Calculated properties

With scalar-relativistic CCSD(T), we obtain for the yttrium–rhodium neutral-atom pair in isolation (energy: CM frame, scattering: classical, potential: repulsive part, state: lowest found) (remark: not checked against measurements; less sure, as one determinant describes the pair poorly) a momentum-transfer cross section at 100 eV of 4.46 Å², a momentum-transfer cross section at 300 eV of 3.00 Å², a momentum-transfer cross section at 1000 eV of 1.74 Å² and a momentum-transfer cross section at 3000 eV of 0.916 Å².

With a mean-field microkinetic model on r²SCAN+rVV10//rev-vdW-DF2 (worse than guessing on published processes), we obtain for CoSi thermal ALD on Co/Si-terminated CoSi(100) using sequential pulses of CoCl2(TMEDA), Si2Cl6 and H2 (doses: 10 Pa for 2 s then 100 Pa for 10 s then 100 Pa for 10 s, with 5 s purges, tmeda: tetramethylethylenediamine) (remark: this model missed its lab check; growth from the precursor alone may be false; the precursor already loosens a ligand as it lands; the model has no sink for the precursor's carbon, so any that stays limits growth; some by-products' volatility is assumed; the slab's lower magnetic state isn't used; self-limited growth, off the film's composition) a net Co gain per ALD cycle at a substrate temperature of 200 °C of 0.24 atoms/nm² and a net Si gain per ALD cycle at a substrate temperature of 200 °C of 0.43 atoms/nm².

Calculations on the fourth transition state in the aqueous cleavage of the Si-O bond of SiF3-OGe(OH)3 (a cluster model of SiGe's oxide) by OH⁻ (3 further explicit waters, etchant at 1 mol/L, associative path; at this point: Si-O breaks) with ωB97M-V/SMD//B3LYP-D4 (remark: the vibrations don't confirm a saddle) yield a WBI(Si–O_leaving) of 0.26, an intrinsic atomic orbital (IAO) charge on the Si center of 1.94 e and an IAO charge on the leaving O of -0.81 e.

With rev-vdW-DF2, we obtain for the reaction CH2CHCHCCH2* → CH2CCHCCH2* + H* on Mo(111) (remark: this method missed its lab check) an activation barrier relative to the adsorbed reactant of 0.48 eV and an E_TS relative to the gas-phase reactant of -3.16 eV.

With r2SCAN, we obtain for wurtzite AlN with Zn on 2.08% of the cation sites and O on 2.08% of the anion sites (stress-free, one quasi-random Al47ZnN47O cell, single domain) (remark: the same calculation in r2SCAN+rVV10 missed its lab check) a piezoelectric strain coefficient d33 of 4.9 pm/V, a piezoelectric strain coefficient d31 of -2.0 pm/V, a piezoelectric strain coefficient d15 of -2.5 pm/V and a film piezoelectric modulus d33,f under substrate clamping, along c of 3.82 pm/V.

Calculations on polar orthorhombic (Pca21) ZrO2 with Ba on 3.12% of the cation sites and compensating vacancies on 1.56% of the O sites (clamped to the polar phase's (001) plane at 0% biaxial strain, in its own lowest orientation, one quasi-random Zr31BaO63 cell) with r2SCAN (remark: not checked against measurements) yield a total energy difference with respect to the Pca2_1 ferroelectric film of 0.0 meV per formula unit.

With HSE06-D3//r²SCAN+rVV10, we obtain for Zr(NEtMe)4 adsorbed on amorphous Al2O3 with 7.2 F per nm² (non-dissociative adsorption, θ = 0.45 nm⁻²) (remark: not checked against measurements; one small patch, and a learned potential made the glass; the surface is metastable, as it has a lower form) an adsorption energy, negative when adsorption is favourable of -2.72 eV.

With transition-state theory on r²SCAN+rVV10, we obtain for the reaction imidazole → C3H3N2* + H* (by C-H scission) on bare tungsten(110) (cell footprint 1.13 nm², gas pressure set to 10 Pa) (remark: this method missed its lab check on sticking probabilities; a lower path may exist; assumes that the H is carried off) a log10 of the site-normalised net rate (s⁻¹) at 150 °C, parallel reactions not considered of 2.7, a log10 of the site-normalised net rate (s⁻¹) at 250 °C, parallel reactions not considered of 4.3, a log10 of the site-normalised net rate (s⁻¹) at 350 °C, parallel reactions not considered of 4.4 and a log10 of the site-normalised net rate (s⁻¹) at 450 °C, parallel reactions not considered of 4.4.

With HSE06 on r²SCAN geometries, we obtain for 1.0×10²¹ cm⁻³ Ga-doped SiC (polytype 4H, P63mc, C-site dopant fraction 2.08%) (ordered neutral h-site dopants, 4 Si neighbors, undoped-host lattice (r2SCAN), site sym. 3m, w/o SOC) (remark: not checked against measurements; another form is close in energy, and other methods may prefer it; the valence band edge is ill-defined) a calculated mean energy of the lowest minority-spin impurity band in the gap (above the valence band edge) of 0.76 eV, a calculated bottom of the lowest minority-spin impurity band in the gap (above the valence band edge) of 0.75 eV, a calculated top of the lowest minority-spin impurity band in the gap (above the valence band edge) of 0.78 eV, a filling of the lowest minority-spin impurity-derived band between the VBM and CBM of 100 %, a share on Ga of the lowest minority-spin impurity band in the gap of 30 % and a projected weight on the gallium dopant's neighbours of the lowest minority-spin impurity band in the band gap of 26 %.

Calculations on an In atom (bonded to 6 O; 3.61 Å from the defect) at interstitial H (charge +1; as a hydroxyl; nearest metals Ga at 2.6 Å, In at 2.6 Å, Zn at 2.6 Å, Zn at 2.9 Å and Ga at 3.2 Å) in am-InGaZnO4 with LAK on r²SCAN geometries (remark: such values missed their lab check, which had only other elements; a learned potential made the glass; includes a lasting rearrangement of the glass) yield a quadrupole coupling constant C_Q of ¹¹⁵In of -171 MHz.

With LDA on r²SCAN+rVV10 geometries, we obtain for an isolated slab with 6 metal-atom layers built from bulk P42/nmc ZrO2 in the (001) orientation (orientation given for a 3.6 × 3.6 × 5.2 Å bulk cell, each surface carrying 1 adsorbed HCl per 26 Å²) (remark: not checked against measurements; the film left that phase as it relaxed, and what it became depends on the search) a slab energy in excess of the bulk crystal and free HCl at 0 K, divided by the total area of both surfaces of 0.238 J m⁻², a relative energy (references: bulk monoclinic P21/c and free HCl, 0 K) of 118.8 meV per cation and an E_ads per HCl on the clean slab (negative if exothermic) of -2.300 eV.

With LAK on r²SCAN geometries, we obtain for an O atom (bonded to 3 In and 1 Zn at 1.96 to 2.18 Å) in amorphous oxide with a metal composition of In:Ga:Zn = 10:1:1 (defect-free, melt-quenched sample 1) (remark: such values missed their lab check; a learned potential made the glass) a ¹⁷O quadrupolar coupling constant C_Q of 1.25 MHz.

Calculations on a nitrogen interstitial defect in cubic lithium aluminide (LiAl) (#227) with LAK + defect scattering theory (remark: not checked against measurements; another form has nearly the same energy) yield a residual resistivity per atomic percent in the dilute limit of 123 μΩ cm per at.%.

Calculations on the band of the rock of CH3 bonded to N (mixed with the rock of CH3 bonded to C; the lower in wavenumber of 2 such; 6 modes per cell) at the reacting site after the step Si-H* + Hf(NEtMe)4 → Si-Hf(NEtMe)3* + HNEtMe on Si(111) with a full monolayer of H in on-top sites (in-plane cell area of 1.2 nm²) with PBEsol (remark: not checked against measurements; the product may have lower forms) yield an integrated IR absorption intensity per cell, polarised along the surface normal of 8.0 km/mol.

With optB88-vdW//rev-vdW-DF2, we obtain for the reaction AlH(CH3)2Cl* + RuCl(CO)3* → Al(CH3)2Cl* + RuHCl(CO)3* on Al-terminated RuAl(100) (remark: the same calculation in rev-vdW-DF2 missed its lab check; no saddle, as the path falls straight to the products) a top of the proposed energy profile, referenced to the individually adsorbed reactants of 1.12 eV.

With r²SCAN+rVV10, we obtain for one Pt atom on free-standing monolayer 1H-WSe2 with one Se vacancy in the upper face (where it lands from below) a Bader charge on the Pt atom of -0.16 e, a Hirshfeld spin moment of Pt of 0.00 Bohr magnetons, a net magnetic moment (spin) of 0 Bohr magnetons, a closest Pt–Se distance of 2.38 angstrom and a closest Pt–W distance of 2.73 angstrom.

Calculations on H2 adsorbed on AlN(0001) with every outermost Al atom capped by NH2 or NH3 in a 3:1 ratio, after MoO2Cl2 reacts at N-H* to give N-MoO2Cl* and HCl (A = 1.00 nm² per cell) with transition-state theory on optB88-vdW//r²SCAN+rVV10 (remark: not checked against measurements; the polar slab has an unscreened field; the precursor's own reaction is doubtful; the reference surface relaxed to a lower form) yield an Arrhenius activation energy for molecular desorption (250 °C) of 0.03 eV, a log10 k_des (k_des in s⁻¹) for desorption of the intact molecule at 150 °C of 12.3, a log10 k_des (k_des in s⁻¹) for desorption of the intact molecule at 250 °C of 12.3, a log10 k_des (k_des in s⁻¹) for desorption of the intact molecule at 350 °C of 12.4 and a log10 k_des (k_des in s⁻¹) for desorption of the intact molecule at 450 °C of 12.4.

With ωB97X-D3(BJ), we obtain for the ligand redistribution MoOF4(g) + AlH3(g) → MoH(O)F3(g) + AlH2F(g) a Mo–F bond distance (reacting bond, first reactant) of 1.84 angstrom, a MBO of the reacting Mo–F bond in reactant 1 of 0.90, a Mo Hirshfeld charge (first reactant) of 1.13 e, an Al–H bond length (reacting bond, second reactant) of 1.59 angstrom, an Al–H Mayer bond order in the second reactant (reacting bond) of 0.95 and a Hirshfeld atomic charge q(Al) in the second reactant of 0.49 e.

With HSE06 ΔSCF on r²SCAN+rVV10 geometries, we obtain for a C atom (in C6H14O3V; bonded to H, O and 2 C; one of 2 alike) of the adsorbed product of the step O-H* + VO(OiPr)3 → O-VO(OiPr)2* + iPrOH on α-cristobalite SiO2(101) with 4.9 single silanols per nm² (coverage 0.61 per nm²) (remark: not checked against measurements; the product may have lower forms) a core-level C 1s binding-energy shift (relative to C bonded to H, O and 2 C in gaseous VO(OiPr)3) of 0.23 eV.

With r²SCAN+rVV10//rev-vdW-DF2, we obtain for atomic Si on the Si-terminated Mo3Si(110) surface (in-plane cell area 1.35 nm²) (remark: not checked against measurements) an average formation energy per adsorbate with respect to SiH4 and H2 gases, 0.7 adsorbates/nm² of -0.52 eV, an average formation energy per adsorbate with respect to SiH4 and H2 gases, 3.0 adsorbates/nm² of -0.54 eV, an average formation energy per adsorbate with respect to SiH4 and H2 gases, 5.9 adsorbates/nm² of -0.50 eV, an average formation energy per adsorbate with respect to SiH4 and H2 gases, 8.9 adsorbates/nm² of -0.35 eV, an average formation energy per adsorbate with respect to SiH4 and H2 gases, 11.8 adsorbates/nm² of -0.27 eV and an average formation energy per adsorbate with respect to SiH4 and H2 gases, 14.8 adsorbates/nm² of -0.18 eV.

Calculations on the reaction [C4H7O2]* + Ru(tmm)(CO)3 → [C4H7O2]Ru(tmm)(CO)2* + CO (Ru(tmm)(CO)3 = tricarbonyl(trimethylenemethane)ruthenium) at a full inhibitor layer of butanoic acid (bound by nPrCOOH + NH2* → C4H7O2* + NH3; 4.3 per nm²), less one molecule per cell, on a-Si3N4 with 4.3 NH2/nm² and 4.3 NH/nm² (A = 1.16 nm² per cell) with optB88-vdW//r²SCAN+rVV10 (remark: not checked against measurements; an unconfirmed saddle; its edge-sharing tetrahedra may be unusually reactive; one patch of a glass that a learned potential made; the slab has a lower form) yield a TS energy relative to separated reactants of 1.29 eV and an E_TS − E_IS, with the adsorbed state as initial state (IS) of 2.07 eV.

With rev-vdW-DF2, we obtain for the carbon-depositing step CCHC(C)CHCHCC* → CCHCHC(C)CHC* + C* on the (0001) face of ruthenium (remark: not checked against measurements) an energy change of the surface reaction, each species adsorbed on its own of -0.60 eV.

Calculations on sulfur substituted for silicon at the (101) twin boundary in MnP-structured NiSi (one solute per 1.01 nm² of boundary area) with PBEsol (remark: not checked against measurements; the fracture surfaces are metastable) yield a ΔW_sep per solute atom (Rice-Wang), solute at the most stable site of either fracture surface, negative for embrittlement of -2.06 eV.

Calculations on the reaction O-H* + Hf(MeCp)2Me2 → O-Hf(MeCp)2Me* + CH4 (Hf(MeCp)2Me2 = dimethylbis(methylcyclopentadienyl)hafnium) at a full inhibitor layer of aniline (bound by aniline + OH* → C6H6N* + H2O; 4.2 per nm²), less one molecule per cell, on amorphous HfO2 with 6.7 OH per nm² (1.19 nm² cell) with optB88-vdW//r²SCAN+rVV10 (remark: not checked against measurements; a surface atom is drawn up, over an unknown barrier; one patch of a glass that a learned potential made) yield a final-state energy with products adsorbed, relative to reactants at infinite separation of -0.70 eV and an overall energy change of reaction from isolated reactants to isolated products of -0.72 eV.

Calculations on the surface step N2H4* + F* → NH2NH* + HF* on the (111) face of rhodium with harmonic transition-state theory on RPBE//rev-vdW-DF2 (remark: a lower minimum than the products' lies just after the saddle) yield a log10 of the backward rate constant in site⁻¹ s⁻¹ at 300 °C and unit coverages of 7.7.

Calculations on Si3Ge:In (P-4m2, [In] = 2.5×10²⁰ cm⁻³, 0.694% of Si sites) (ordered alloy, periodic array of neutral dopants, site beside 2 Si and 2 Ge, at the undoped r2SCAN lattice, site symmetry mm2, no spin-orbit coupling) with TASK on r²SCAN geometries (remark: not checked against measurements; another form is close in energy, and other methods may prefer it) yield a change in VBM energy due to doping, with the host atom cores as reference of 0.103 eV, a valence-band-edge spectral weight after doping of 81 %, an atom-projected weight of In at the valence band edge E_V of 4.5 %, a change in CBM energy due to doping, with the host atom cores as reference of 0.018 eV, a remaining spectral weight at the bottom of the conduction band of 99 % and a fraction of the conduction band edge state on indium of 0.4 %.

Calculations on 3C-SiC (space group F-43m) with 0.926% of the C atoms replaced by P (4.5×10²⁰ cm⁻³) (periodic neutral impurities, r2SCAN lattice of the undoped host, spin-orbit coupling neglected) with r2SCAN (remark: not checked against measurements) yield an rms electron–impurity matrix element times supercell volume at momentum transfer 1.44 Å⁻¹, 0.00 eV from the band edge of 69 eV Å³.

With ωB97M-V//ωB97X-D3(BJ), we obtain for the gas-phase dissociation MoCp(CO)⁺ → Mo(CO) + Cp⁺ (remark: not checked against measurements) a dissociation energy (T = 0 K) of 6.10 eV.

With r²SCAN+rVV10, we obtain for the Ta_Mo-V_S defect pair in a free-standing 2H-MoS2 monolayer (remark: not checked against measurements) a formation energy when neutral (from bcc Ta, bcc Mo and α-S) of 2.48 eV.

Calculations on the initial uptake of tricarbonyl(trimethylenemethane)ruthenium after the inhibitor acetic acid (100 Pa; a full layer wherever it stays) on clean TiN(100) vs. amorphous Si3N4 (4.3 NH2/nm², 4.3 NH/nm²) (precursor partial pressure 10 Pa) with transition-state theory on optB88-vdW//r²SCAN+rVV10 (no better than guessing on published processes) (remark: r2SCAN+rVV10 missed its lab check on sticking probabilities; first steps on ideal surfaces, not a film's selectivity; one patch of a glass that a learned potential made; the slab has a lower form; this approach missed its lab check on selectivity; uptake on Si3N4 is rough; uptake on TiN(100) may be too low) yield a log10(rate on TiN(100) / rate on Si3N4) at 150 °C of -22.5, a log10(rate on TiN(100) / rate on Si3N4) at 250 °C of -18.6 and a log10(rate on TiN(100) / rate on Si3N4) at 350 °C of -15.9.

With optB88-vdW//rev-vdW-DF2, we obtain for CH3CH(CH3)NCHCHNC(CH)CH3* → CH3CH(CH3)NCCHNC(CH)CH3* + H* on Al/Co-terminated CoAl(110) (remark: not checked against measurements; the program warned about an electronic state) an energy change of the surface reaction, each species adsorbed on its own of -0.42 eV.

With LAK on r²SCAN geometries, we obtain for a Zn atom (bonded to 4 O at 1.92 to 2.09 Å) in amorphous oxide with a metal composition of In:Ga:Zn = 1:1:2 (defect-free, melt-quenched sample 5) (remark: such values missed their lab check; a learned potential made the glass; the sign means little, as η is near 1) a ⁶⁷Zn NQCC (C_Q) of -14.3 MHz.